DFT results

Formula	Space group	Functional	Formation enthalpy [eV atom⁻¹]
ZnSc2CrO6	P-1	r2SCAN+U	-2.88
MnFeN2	I-42d	r²SCAN	-0.33
K3OsNb2O6(BO3)2	Ima2	r²SCAN	-2.41
HfNbSi2	I4/mmm	r²SCAN	-0.53
Hf4Zr3N	P1	r²SCAN	-0.52
AgMo(PO4)F2	Cmcm	r2SCAN+rVV10	-2.04
KTi2BiTe	I4mm	r²SCAN	-0.57
Pb3CdZn2O6(OH)6	P21/c	r2SCAN+rVV10	-1.20
CaHgPoTe	Pmmm	r2SCAN+rVV10	-0.84
CaCu3Ni2W2O12	Pn-3	r²SCAN	-1.76
Ti2SeS2	Fddd	r2SCAN+rVV10	-1.54
NiAlSb	F-43m	r²SCAN	-0.36